DFT results

A (001) slab of monoclinic Ni2Al5 in C2/c, no. 15 (16.5 Å thin film) was studied in PBEsol, where its mean distance to the nearest neighbour equals 2.390 Å, its distance between the film's outermost nuclei equals 15.14 Å and its shortest distance between two atoms equals 2.271 Å.

Within WC, a (10-11) slab of rhombohedral Pt2NiSi4 in R-3m, no. 166 (9.7 Å thin film) is found to have a density of states within about 0.2 eV of the Fermi level of 0.407 states/eV per atom.

A (100) slab of tetragonal InGa2As2Sb in I-4m2, no. 119 (6.3 Å thin film) was studied in r2SCAN, where its electron affinity equals 4.6 eV.

The (10-10) surface of LaCoZn in P-62m (18.2 Å film) was studied in r²SCAN+rVV10, where its surface energy equals 1.3 J/m2.

Arsenic at the iridium position in tetragonal NbIr in P4/mmm, no. 123 (1 out of 16) was studied in OFR2, where its density of states within about 0.4 eV of the Fermi level equals 0.765 states/eV per atom.

Within MACE-MPA-0 (machine-learned potential), a neutral native lithium interstitial in orthorhombic Li3RhH4 in Cmcm, no. 63 (48-site supercell, all Δμ = 0 relative to the elemental phases) is found to have a formation energy of -0.5 eV.

A (100) slab of monoclinic Zn2Ge3O8 in C2/m, no. 12 (14.4 Å thin film) was studied in HISS, where its ionization energy equals 8.0 eV.

Within r²SCAN+D3(BJ), a neutral copper interstitial in monoclinic VB2F8 in C2/m, no. 12 (33-atom simulation cell) is found to have a net spin moment of the cell of 10 μB and a largest spin moment on one atom of 2.630 μB.

A (11-20) slab of rhombohedral PtAg2Cu3 in R3m, no. 160 (4.1 Å thin film) was studied in HSE06 (remark: doubtful: it includes the strain energy of another functional's geometry), where its surface energy equals 1.3 J/m2.

Within optB88-vdW, tetragonal ZrFe4P2 in P42/mnm, no. 136 is found to have a density of states within about 0.4 eV of the Fermi level of 0.927 states/eV per atom, a spin polarisation near the Fermi level of -7.72 % and a largest spin moment on one atom of 1.567 μB.

Within BEEF-vdW, Zr substituting for Ti in TiTaGe in P31m (1 in 9) is found to have a substitution energy of 0.6 eV.

A neutral titanium vacancy in cubic Ti3Zn2N in P4132, no. 213 (24-site supercell, all Δμ = 0 relative to the elemental phases) was studied in LDA (remark: doubtful: it includes the strain energy of another functional's geometry), where its formation energy equals 3.1 eV.

A (001)-oriented film of MgAs2 (approx. thickness 8 Å, Sb instead of the outermost As) was studied in HISS, where its calculated band gap equals 1.7 eV.

Within PBEsol, orthorhombic Zr6C2O in Pnnm, no. 58 is found to have a lowest optical phonon at the zone centre (negative if imaginary) of 62.21 cm⁻¹.

Within r2SCAN, hexagonal YCoGa in P-62m, no. 189 is found to have a formation energy of -0.4 eV/atom.

Within HSE06, gallium at the indium position in tetragonal MgInAlTe4 in I-4, no. 82 (1 out of 5) is found to have a calculated widest gap near the Fermi level of 2.214 eV and a calculated gap between filled and empty levels of 2.214 eV.